DFT results

We ran RPBE//rev-vdW-DF2 on Si₃H₈ adsorbed on Si-terminated MnP-type RhSi(011) (axes b < a < c) precovered with 8.8 Cl per nm² (1.58 nm² surface supercell) (remark: the same calculation in rev-vdW-DF2 missed its lab check on clean surfaces; an adsorbed state may be short-lived; it may split as it lands) and found that its shift in adsorption energy vs. the clean surface (positive if weaker) is 0.79 eV.

We ran HSE06 on vacant O site near the boundary between HfO₂ and GaAs(110) (in amorphous HfO₂, 4.2 Å from interface 1, where the upper (110) face of GaAs meets HfO₂, with 4 bonds to Hf) (remark: one site in one model; a metastable level; includes a wider rearrangement of the stack; not converged with the cell's size; this method missed its lab check) and found that its (+1/0) charge transition level above the VBM of GaAs is 0.12 eV, its trap level (+1/0) below EC of GaAs is 1.13 eV, its E(+1/0) − EV, with EV of amorphous HfO₂ is 3.55 eV and its EC − Et (+1/0, a-HfO₂) is 2.00 eV.

We ran RPBE//r2SCAN+rVV10 on the removal of one surface atom as H2O(g) on α-cristobalite SiO₂(101), reconstructed and bearing NH₂, with 4.9 HCl nm⁻² adsorbed (surface unit cell of 1.63 nm²) (remark: not checked against measurements; an upper bound; the surface is metastable, as it has a lower form) and found that its lowest-energy removal cost among the sites examined, any ligands taken off the surface is 4.78 eV.

When the oxidative addition reaction Pt(CH₃)₂(CO) + CH₄ → PtH(CH₃)₃(CO) in the gas phase is calculated with r2SCAN-D4//ωB97X-D3(BJ) (remark: the same calculation in ωB97M-V missed its lab check on transition metals' reaction enthalpies; a species has a lower, rearranged form), the H(products) − H(reactants) at 298 K is 118.2 kJ/mol.

We ran RPBE//rev-vdW-DF2 on HCl dissociation (HCl* → Cl* + H*) on NiSi₂(111), Si terminated, at an Si precoverage of 10.4 per nm² (1.15 nm² surface supercell) and found that its activation energy from the adsorbed reactant is 0.19 eV, its reverse barrier height, Eb,rev, from products at infinite separation on the surface is 1.85 eV, its transition-state energy relative to the gas-phase reactant is 0.14 eV and its difference in gas-referenced transition-state energy between the covered and clean surfaces (covered − clean) is -0.30 eV.

We ran PBEsol ΔSCF on r2SCAN+rVV10 geometries on a Cl atom (bonded to Hf, and to Pd of the surface; one of 3 alike) of intact adsorbed HfCl4 on clean Pd(111) (θ = 0.95 nm⁻²) (remark: not checked against measurements) and found that its Cl 2p3/2 BE shift (after adding the work function of the surface without adsorbates, reference: Cl attached to Hf in HfCl₄ vapor) is -2.44 eV.

When a Cl atom (bonded to Mo, and to Hf of the surface; accepting an H bond from N) of intact adsorbed MoO2Cl2 on aminated monoclinic HfO2(001), with 3.8 bridging NH2 and 3.8 bridging OH per nm² (coverage 0.95 per nm²) is calculated with r2SCAN ΔSCF on r2SCAN+rVV10 geometries (remark: not checked against measurements; the surface is metastable, as it has a lower form), the Cl 2p3/2 BE shift (reference: Cl attached to Mo in MoO₂Cl₂ vapor) is -3.76 eV, the Cl 2p3/2 BE shift, initial-state part (reference: Cl bonded to Mo in gas-phase MoO₂Cl₂) is -2.48 eV and the final-state relaxation contribution to the Cl 2p3/2 chemical shift from chlorine bonded to molybdenum in the free MoO₂Cl₂ molecule is -1.28 eV.

We ran r²SCAN on cubic CuBe (Pm3̄m) (pure shear stress on the (110) plane in the [11̄1] direction) (remark: the structure may change to another form before the highest stress) and found that its elastic strain energy per atom at a shear strain of 20.1% is 38.4 meV per atom, its elastic strain energy per atom at a shear strain of 21% is 40.8 meV per atom, its elastic strain energy per atom at a shear strain of 24.5% is 50.7 meV per atom, its elastic strain energy per atom at a shear strain of 26.2% is 56.0 meV per atom and its elastic strain energy per atom at a shear strain of 28% is 61.2 meV per atom.

When cubic Al₃Sc (Pm3̄m) (Cu3Au-type (L1_2) structure, compressive loading along [100], other stress components fully relaxed) is calculated with r²SCAN, the E (small strain) is 193 GPa.

When Sn migration by the interstitial mechanism in Ti2AlC (P63/mmc) is calculated with r²SCAN, the m_Sn at the TS is 0 μB, the relaxation volume at the saddle point is 18.4 Å³, the d_min(Sn-Al) at the TS is 2.52 Å and the d_min(Sn-Ti) at the TS is 2.80 Å.

We ran r²SCAN on an O atom (bonded to 2 In and 1 Ga; 2.75 Å from the defect) at interstitial H (charge -1; as a hydroxyl; nearest metals In at 2.6 Å, Zn at 2.6 Å, In at 2.7 Å, Ga at 2.8 Å and Ga at 3.0 Å) in amorphous multicomponent oxide with In, Ga and Zn cations in a mole ratio of 3:2:1 (remark: such values missed their lab check; a learned potential made the glass; it may ionize in a larger cell; metals trap two of the electrons, and in HSE06 such forms are almost never as stable as charge +1) and found that its ¹⁷O quadrupole coupling constant (C_Q) is 5.89 MHz and its η (EFG) is 0.41.

We ran harmonic transition-state theory on optB88-vdW//rev-vdW-DF2 on the bond scission step SiH₂I₂* → SiHI₂* + H* on the Ni/Si-terminated (111) facet of NiSi at an initial coverage of 5.2 I* per nm² (1.16 nm² surface supercell) (remark: the same calculation in rev-vdW-DF2 missed its lab check on clean surfaces' barriers; it may split as it lands; the layer rearranges into a higher form than its reference, and a lower one may exist) and found that its lg(k_fwd/s⁻¹) at 200 °C is 3.3, its lg(k_fwd/s⁻¹) at 300 °C is 4.8 and its lg(k_fwd/s⁻¹) at 400 °C is 5.9.

When the reaction AlBr2* + F* + HBr(g) → AlBr3* + HF(g) at a top Al atom (originally bonded to 3 F and 3 O) on fluorinated α-Al₂O₃ (0001) surface with an F coverage of 10.2 nm⁻² (rebuilt surface structure, A_cell = 1.37 nm²) is calculated with r2SCAN+rVV10 (remark: not checked against measurements; a state may be metastable; the surface has many rebuilt forms, and lower ones may exist), the reaction energy of the ligand's uptake is 0.71 eV.

When an O atom (bonded to 2 In and 2 Zn; 3.45 Å from the defect) at an O vacancy with one H 2.0 Å away (charge -1; as H on metal; the missing O was bonded to 1 In, 1 Ga and 1 Zn; the metals nearest to the vacant site are Zn at 1.6 Å, Ga at 1.7 Å, In at 2.3 Å, Zn at 3.4 Å and In at 3.4 Å) in amorphous multicomponent oxide with In, Ga and Zn cations in a mole ratio of 5:1:6 is calculated with r²SCAN (remark: not checked against measurements; a learned potential made the glass; it may ionize in a larger cell; metals trap two of the electrons, and in HSE06 such forms are almost never as stable as charge +1; without the cell's charged background, about 0.2 eV higher per unit of positive charge; with the core hole its sign may differ), the initial-state contribution to the O 1s binding energy shift from the average over O atoms in the defect-free film is -0.06 eV and the initial-state ΔBE(O 1s) vs. the same atom without the defect is -0.12 eV.

We ran r2SCAN+rVV10//rev-vdW-DF2 on C₂H₅-covered Al-terminated NiAl(100) (1.0 nm² surface supercell) (remark: not checked against measurements) and found that its adlayer formation energy per adsorbate at 8.0/nm², with gaseous CH₄ and H₂ as reference states is 0.97 eV and its adlayer formation energy per adsorbate at 9.0/nm², with gaseous CH₄ and H₂ as reference states is 1.12 eV.

When Re_4 on clean β-Mo₂N(001) (lowest-energy structure found, unreacted with the surface) is calculated with r2SCAN+rVV10 (remark: this method missed its lab check; rests on an intact structure that is metastable against reacting with the surface; the slab's magnetism may be an artefact; a cluster changed between flat and heaped in this method), the energy gain per atom on clustering of isolated adatoms (positive if clustering is favorable) is 0.90 eV, the detachment energy of one atom to an isolated adatom is 1.62 eV, the formation energy per atom relative to the bulk metal is 1.94 eV, the mean adsorption energy per atom relative to free atoms (positive = exothermic) is 6.02 eV and the E_frag (2 + 2 atoms, fragments adsorbed) is 2.30 eV.

We ran PBE0-D3(BJ)/SMD//B3LYP-D4 with no outer waters on the aqueous equilibrium [Co(C2H3O2)(H2O)5]²⁺ + C2H3O2⁻ ⇌ [Co(C2H3O2)2(H2O)4]⁺ + H2O (ligand, in any protonation state: acetate) (remark: the same calculation in ωB97M-V/SMD missed its lab check; the method's mean absolute error on like measurements is 10.0 log units) and found that its log K for binding at 25 °C is 14.5.

When interstitial C near the interface of SiO2 on 4H-SiC(1-100) (1.0 Å into the amorphous SiO2 from interface 2, bonded to 1 C + 1 O at charge +2, bonded to 1 C + 1 O + 1 Si at charge -2, Fermi level at the VBM of 4H-SiC, against graphite) is calculated with HISS (remark: one site in one model; not checked against measurements), the defect formation energy in charge state +2 is 0.28 eV, the defect formation energy in charge state +1 is 0.82 eV and the defect formation energy in charge state -1 is 5.64 eV.

We ran PBEsol on r2SCAN geometries on an interstitial Ga atom in Si-rich hydrogenated amorphous silicon nitride (a-SiN:H) containing 13 at.% H (lowest-energy site per supercell, averaged over supercells) (remark: not checked against measurements; the glass is a bond-switching model; charge or spin leaves the guest in some cells; a charge between them is left out, as it didn't stay on the guest; inside a band) and found that its (3+/+) thermodynamic transition level above the valence band edge is -0.59 eV.

We ran r2SCAN molecular dynamics on a recoil event initiated on the aluminum sublattice of AlF₃ (α-AlF₃, CN = 6 (F), 176 atoms, 0 K, knock-on along the Miller–Bravais direction [0.3 0.7 -1 0.59], 9° from the closest bond, miss distance 0.3 Å to the F atom 1.8 Å in front, one MD run with 67.5 eV PKA energy) and found that its potential energy relative to the perfect crystal at 406.86 fs is 18.98 eV and its potential energy relative to the perfect crystal at 609.67 fs is 12.23 eV.

When an O atom (bonded to 4 In at 2.13 to 2.40 Å) in a-In-Zn-O (cation ratio In:Zn = 2:1) (defect-free, melt-quenched sample 7) is calculated with r²SCAN (remark: such values missed their lab check; a learned potential made the glass), the ¹⁷O quadrupole coupling constant (C_Q) is 2.11 MHz and the η (EFG) is 0.51.

We ran r²SCAN on the (110) surface of BaTiO3 (P4mm) (tetragonal perovskite structure, 16.8 Å slab, relaxed in the 1×1 cell, a cut that shares one atomic plane's atoms between the two sides, with O outermost on both sides, for the O atom 2.44 Å below the outermost atom) (remark: in r2SCAN the structure is unstable, or nearly so, even before it's strained; may depend on the slab's thickness) and found that its vertical shift from the bulk lattice site (positive towards the vacuum) is 0.12 Å, its in-plane displacement from the bulk position is 0.22 Å, its Bader charge is -1.31 e and its shortest O-Ti interatomic distance is 1.903 Å.

When an N atom (bonded to 2 C and Si, and to Zn of the surface) of intact adsorbed SiMe3(NMe2) on bare zinc-blende ZnS(110) (θ = 0.82 nm⁻²) is calculated with PBEsol ΔSCF on r2SCAN+rVV10 geometries (remark: its lab check passed, but had no case like this), the BE(N 1s) relative to E_vac of the surface prior to adsorption (single-line experimental calibration) is 404.69 eV.

When the aqueous cleavage of the Si-O bond of Si(OH)2-O in the ring Si(OH)2O(SiH2O) (a cluster model of strained SiO2) by two HF (3 additional explicit water molecules, 1 M preassociated etchant, associative pathway) is calculated with ωB97M-V/SMD//B3LYP-D4 (remark: this method missed its lab check), the Gibbs free energy barrier at 25 °C (largest rise from the reactants or any preceding minimum) is 32.6 kJ/mol and the log₁₀(k_TST/s⁻¹) per bond (25 °C, [preassociated etchant] = 1 M) is 7.1.

We ran r2SCAN molecular dynamics on one impact of a neutral 25 eV Ne atom on self-standing graphene sheet (incident along the normal, aimed at a point 0.1 Å from the highest C atom, on a line that passes 0.10 Å from C at the top and 1.36 Å from C at the top, slab at 0 K) (remark: one trajectory, not a mean) and found that its E_kin of the remaining atoms at the final time step (131 fs) is 11.87 eV, its increase in potential energy at the end of the 131 fs run is 10.41 eV and its energy transferred to the surrounding solid, modelled by damping, over the full 131 fs trajectory is 0.88 eV.

We ran r2SCAN+rVV10 with PBEsol's Born charges and ε∞ on 16-formula-unit rock-salt MgO supercell with 2 Ge_Mg and 2 V_Mg (lowest-energy ordering found, stress-free, P4mm symmetry, pseudocubic a ≤ b ≤ c, single-domain clamped crystal at 0 K) (remark: this method missed its lab check; functionals disagree over twofold along one direction; functionals disagree on whether it's polar; the cell is polar, so this may be a frozen ferroelectric's response; r2SCAN+rVV10 misses the rise in permittivity seen in real (Be,Mg)O films) and found that its ⟨εs⟩ is 39.2, its εa(0) is 99.6, its static dielectric tensor component εbb is 9.05 and its static dielectric tensor component εcc is 9.05.

We ran harmonic transition-state theory on optB88-vdW//rev-vdW-DF2 on the reaction Al(N(CH3)2)(dmap)* → Al(dmap)* + N(CH3)2* on Al-terminated Ni2Al3(10-11) (dmap: 1-dimethylamino-2-propoxide) (remark: the same calculation in rev-vdW-DF2 missed its lab check on barriers) and found that its lg(k_fwd/s⁻¹) at 200 °C is 2.4, its lg(k_fwd/s⁻¹) at 300 °C is 4.4, its lg(k_fwd/s⁻¹) at 400 °C is 5.7 and its log10 kb (s⁻¹ per site, unit coverages) at 300 °C is 4.6.

When Zr on Nb's site in NbAl3 (I4/mmm) is calculated with r²SCAN, the QTAIM atomic charge q(Zr) is 0.61 e, the local magnetic moment on Zr is 0 μB, the relaxation volume is 6.3 Å³ and the shortest Zr-Al interatomic distance is 2.74 Å.

When the reaction Mg* + Cl* + CH3COOH(g) → Mg(CH3COO)* + HCl(g) at a top Mg atom (originally bonded to 5 Cl) on MgCl₂(101̄4) facet (surface unit cell of 1.56 nm²) is calculated with HSE06-D3(BJ)//r2SCAN+rVV10 (remark: not checked against measurements), the reaction energy of the ligand's uptake is -0.16 eV.

We ran HSE06 on r2SCAN geometries on an O atom (bonded to 2 In and 2 Zn at 1.98 to 2.18 Å) in a-In-Zn-O (cation ratio In:Zn = 1:5) (defect-free, melt-quenched sample 4) (remark: such values missed their lab check; a learned potential made the glass) and found that its ¹⁷O quadrupole coupling constant (C_Q) is 2.83 MHz.

We ran ωB97M-V/C-PCM//B3LYP-D4 on the aqueous cleavage of the Si-Si bond of SiF3-SiH2CH3 (a cluster model of carbon-doped silicon) by water (3 further explicit waters, in pure water, associative path) (remark: this method missed its lab check; a structure keeps a stray imaginary mode) and found that its Gibbs free energy change from the separated reactants to the product complex at 25 °C is -83.7 kJ/mol.

When a Se atom occupying an O lattice site in monoclinic ZrO₂ (P2₁/c) (q = -1, S = 1/2, 3-fold coordinated O site with a mean Zr–O distance of 2.09 Å, approximate C1 symmetry) is calculated with HSE06, the total spin population on the O atoms is 0.27 electrons, the total spin population on the Se atoms is 0.01 electrons and the total spin population on the Zr atoms is 0.72 electrons.